Computed values

crystal	space group	case	functional	remark	result
Mg at the Σ9 (221)[1-10] symmetric tilt grain boundary in fcc Ir	-	substituting for Ir, 1.13 solute atoms per nm²	LAK + Landauer transport	the same calculation in r2SCAN missed its lab check on pure metals' clean boundaries; may not be converged	ΔRA relative to the clean boundary 0.088 fΩ m²; area-specific resistance 0.762 fΩ m²; average reflection probability R 59.5 %; Landauer–Büttiker conductance per unit area 0.7801 ×10¹⁵ S/m²
reaction Ru(acac)3* → Ru(CH3C(O)CHC(CH2)O)(acac)2* + H* on Al/Ru-terminated RuAl(110)	-	acac: acetylacetonate	r2SCAN+rVV10//rev-vdW-DF2	the same calculation in rev-vdW-DF2 missed its lab check; the barrier may be far too high, as the path may not begin at the reactant's lowest pose; the slab's lower magnetic state isn't used	E_TS − E_IS, with the adsorbed reactant as initial state 0.26 eV; apparent activation energy relative to the gas-phase reactant -4.14 eV
Ta4N5	I4/m	vanadium hopping between interstitial positions	r2SCAN meta-GGA	not checked against measurements	E_m along [001] 5.19 eV; upper limit on the migration energy for diffusion in all three dimensions 5.20 eV; solution energy at the highest saddle point, relative to bulk V 5.13 eV
normal As–As bond plus 2 extra H atoms near the interface of Al2O3 with As-terminated GaAs(001)	-	1.0 Å into the GaAs from interface 1, the upper As-terminated (001) face of GaAs against Al2O3	HSE06 hybrid DFT	one site in one model; the passivant doesn't stay bonded at the defect; the defect moves or rebonds away from this site; its depth differs with its charge	total spin magnetic moment (q = +2) 0.00 μ_B
the reaction CH3OH* → CH2OH* + H* on Mo(321) precovered with 2.7 CH2CHCH2 per nm²	-	1.11 nm² cell	harmonic transition-state theory on optB88-vdW//rev-vdW-DF2	the same calculation in rev-vdW-DF2 missed its lab check on clean surfaces' barriers; the layer rearranges into a higher form than its reference, and a lower one may exist; any barrier to entering the layer is left out	log10 of the reactive sticking coefficient at 300 °C, neglecting site blocking by the layer -3.9
amorphous phase of InGaZnO4	-	reaction In-O + H2 → In-H + H-O of one molecule with one In-O bond, at one 2.26 Å bond picked as typical, with the attacked In bonded to 6 O, and the leaving O to 2 Zn and 2 In at angles of 90°, 99° and 132° to the bond, in the product	r2SCAN+rVV10	a learned potential made the glass; other bonds change too; reducing the cations instead may be far more favourable	d(In–O) between the attacked and leaving atoms 3.15 angstrom; In(attacked)–H(attacking, from the molecule) distance 1.79 angstrom; distance of the transferred hydrogen from the incoming molecule's attacking hydrogen 3.13 angstrom; leaving O–transferred H separation 0.99 angstrom
4H-silicon carbide	-	O_C–Al_Si pair, 4H polytype, charge 0, spin 1/2, on the hexagonal site of C and the quasi-cubic site of Si, about C1 symmetry, nucleus: Si with 4 C at 1.87 to 1.89 Å, 2.9 Å from the atom with the most spin, the highest in isotropic coupling's size of 3 such	HSE06 hybrid DFT	the isotropic part lacks core polarization	²⁹Si HFC A_xx (principal value of smallest magnitude) -37.7 MHz; ²⁹Si A-tensor principal component of second-largest magnitude -38.8 MHz; largest-magnitude principal component of A(²⁹Si) -44.9 MHz
monoclinic gallium oxide	-	Cd_Ga defect, on the Ga site with 6 O neighbours at a mean 2.00 Å, net spin 2 μB at charge +1 and 1 μB at charge 0	HSE06 hybrid DFT	such energies were too low in their lab check	classical (Franck-Condon) emission energy for radiative electron capture at charge +1 2.90 eV
AlN (aluminum nitride)	P63mc	scandium on the aluminum sublattice at a threading mixed dislocation with b = 1/3⟨11-23⟩, Burgers vector 1/3⟨11-23⟩, line along [0001], glide plane (1-100), lowest core structure found, one defect per 10.0 Å of line	r2SCAN meta-GGA	-	shortest interatomic distance from Sc in the bulk crystal (charge state 0) 2.04 angstrom; Löwdin charge of Sc in the bulk, charge state 0 1.18 e; relaxation volume Ω_rel in the bulk for charge state 0 7.1 Å3
germanium vacancy close to the interface between SiO2 and Si0.5Ge0.5(001) strained to the Si lattice constant	-	3.3 Å into the Si0.5Ge0.5 from interface 2, at a site bonded to 2 Ge + 2 Si, Fermi level at the VBM of Si0.5Ge0.5, against Ge	HSE06 hybrid DFT	one site in one model; a nearby site is lower; a lower state of another sort isn't counted; not converged with the cell's size; not checked against measurements	E_form(q = -1) 3.71 eV
clean (110) surface of InP	-	surface In atom (bonded to 3 P, and to O of the adsorbate; 0.5 Å below the adsorbate-free surface's top heavy atom) beside intact adsorbed HCOOH, coverage 0.68 per nm²	PBEsol ΔSCF on r2SCAN+rVV10 geometries	its lab check passed, but had no case like this; its calibration, in a metal, may not carry over	E_B(In 3d5/2) (adsorbate-free surface E_vac = 0, calibrated to one experimental line) 449.25 eV
the aqueous cleavage of the Ge-Ge bond of Ge(GeH3)(OH)2-GeH3 (a cluster model of germanium) by HF	-	no further explicit waters, etchant at 1 mol/L, an alternative to the lowest path found, dissociative path	ωB97M-V/SMD//B3LYP-D4	this method missed its lab check; ωB97M-V's barriers for Ge and SiGe are far above those from measured etch rates	maximum Gibbs energy rise from the reactants or any minimum to a later transition state at 25 °C 191.8 kJ mol⁻¹
layered hexagonal AlN alloyed with Ca and Ti (16.7% and 16.7% of the cation sublattice, respectively), flat layers imposed	-	clamped to the wurtzite phase's (0001) plane at -3% biaxial strain, one quasi-random Al32Ca8Ti8N48 cell	r2SCAN+rVV10	-	cell volume normalized per cation site 23.38 Å3; axial ratio 1.723; σ_∥ (mean in-plane stress, tensile positive) -17.3 GPa
splitting of SiF3-OH at its Si-O bond by H2PO4⁻ dissolved in water	-	3 further explicit waters, etchant at 1 mol/L, associative path	ωB97M-V/SMD//B3LYP-D4	this method missed its lab check	electronic energy of the reactant complex relative to the isolated reactants -48.4 kJ mol⁻¹; TS1 electronic energy relative to the free reactants (Si-O bond forms) -41.5 kJ mol⁻¹; electronic energy of the first intermediate (adduct) relative to the separated reactants -80.9 kJ mol⁻¹; electronic energy of TS2 (H transfer) relative to the separated reactants -45.9 kJ mol⁻¹; E_el(INT2, adduct) − E_el(separated reactants) -56.9 kJ mol⁻¹; electronic energy of the third saddle point (Si-O breaking) relative to the separated-reactant limit -33.0 kJ mol⁻¹
Cu diffusion along the Σ3(112)[1-10] symmetric tilt GB in fcc Rh	-	-	r2SCAN meta-GGA	this method missed its lab check	energy change on segregation from the lowest-energy site in bulk Rh (negative if energetically favourable) -0.14 eV
lanthanum-doped HfO2 in the polar Pca2_1 phase, La on 6.25% of cation sites with compensating V_O on 1.56% of O sites	-	(111) film at 0% biaxial strain, one quasi-random Hf30La2O63 cell, uniform polarization reversal with oxygen crossing the cation planes, through Pbcm	DFT-LDA	the same calculation in r2SCAN+rVV10 missed its lab check; real films switch at far lower fields	forward-switching intrinsic E_c, from the steepest gradient of the energy–polarization path 19.4 MV/cm; intrinsic E_c from the steepest slope of the path (backward) 18.3 MV/cm
Ge-doped AlN (P63mc, 2.78% of Al sites substituted, 1.3×10²¹ cm⁻³)	-	periodic array of neutral dopants, at the undoped r2SCAN lattice, no spin-orbit coupling	LAK on r2SCAN geometries	not checked against measurements	VBM shift upon doping, with host-core alignment 0.003 eV; unfolded spectral weight of the valence band maximum 95 %; Ge-projected weight of the valence-band edge 0.8 %; valence-band-edge spin splitting ΔE_v (minority − majority) 0.038 eV
amorphous gallium zinc oxide with an atomic Ga:Zn ratio of 5:1	-	Ga atom (bonded to 4 O; 3.40 Å from the defect) at an O vacancy with one H 2.9 Å away (charge -1; as H on metal; the missing O was bonded to 3 Ga; the metals nearest to the vacant site are Ga at 1.6 Å, Ga at 1.6 Å, Ga at 2.1 Å, Ga at 3.4 Å and Ga at 3.4 Å)	LAK on r2SCAN geometries	such values missed their lab check; a learned potential made the glass; metals trap two of the electrons	quadrupole interaction constant C_Q of the ⁷¹Ga nucleus 15.3 MHz
amorphous SiO2 on monolayer MoS2	-	Si atom (bonded to 3 O at 1.62 to 1.66 Å and 1 Si at 2.35 Å; 1.6 Å from the defect's centre; 3.1 Å into the amorphous SiO2 from the interface) at an O vacancy (charge 0; 1.8 Å into the amorphous SiO2 from the interface) in a stack	PBEsol ΔSCF on HSE06+D3(BJ) geometries	atoms' shifts narrowly missed their lab check; one small model of the interface; the frozen core made Si's shifts 12% too large in test molecules	core-level shift (CLS) of Si 2p from its mean binding energy inside the pristine (defect-free) amorphous SiO2 -0.78 eV; initial-state term of the Si 2p XPS chemical shift, measured from the mean peak position within the amorphous SiO2 layer of the model without the defect -0.19 eV; Si 2p final-state shift, referenced to the mean peak position in the interior of the pristine amorphous SiO2 -0.59 eV
single Ta atom on unsupported pristine trigonal-prismatic (1H) monolayer WSe2 at 6% equibiaxial tensile strain	-	-	RPBE on r2SCAN+rVV10 geometries	not checked against measurements; a trap on the path costs more to leave; this method shows no barrier at that structure	ΔE‡ for passage through the sheet, relative to the landing site -0.02 eV
ZrSiO4 (zirconium silicate)	I41/amd	Ru_Si defect	DD-RSH-CAM	less sure for a partly filled d or f shell	trap level E_t − E_v (-/2-) 5.96 eV; trap depth E_c − E_t (-/2-) 2.04 eV; trap level E_t − E_v (2-/3-) 6.81 eV; trap depth E_c − E_t (2-/3-) 1.19 eV
amorphous SiO2 with a surface concentration of 1.4 free –OH sites/nm²	-	etch step (*O)2SiF2 + HF(g) + NH3(g) → (*O)SiF3 + *OH + NH3(g) (HF breaking the Si-O back bond, with NH3 as the proton's relay; once the site has reacted with 1 HF), at the Si that starts bonded to F at 1.58, F at 1.58, O at 1.59 and O at 1.61 Å, whose 1.59 Å bond breaks, 1.45 nm² cell	RPBE//r2SCAN+rVV10	not checked against measurements; one patch of a glass that a learned potential made; one site of one small amorphous model; the surface is metastable, as it has a lower form	coadsorption energy E_coads of both reactant molecules (negative = bound) -0.81 eV
beta-silicon nitride	-	C_Si–C_Si pair, net spin 0 μB at charge 0 and 1 μB at charge -1, in a metastable form at charge 0	HISS + one-dimensional multiphonon theory with HSE06 coupling	one charge is never the lowest (negative U); the pair isn't bound at some charges; other routes probably dominate; such values missed their lab check badly, and real capture can be far faster	electron capture cross-section σ_n at room temperature via direct multiphonon emission, defect charge q = 0 before capture 2.3e-23 cm²; direct non-radiative multiphonon capture cross-section for holes at room temperature, defect initially in charge state -1 5.3e-21 cm²
unmodified silver (111)	-	ordered monolayer of the phosphonic acid C12H27O3P (R-PO(OH)2 → RPO3* + H2, R = dodecyl), 4.63 molecules per nm², 1 per cell	BEEF-vdW on rev-vdW-DF2 geometries	this kind of calculation missed its lab check; such changes were mostly too negative	work function change upon coating 0.77 eV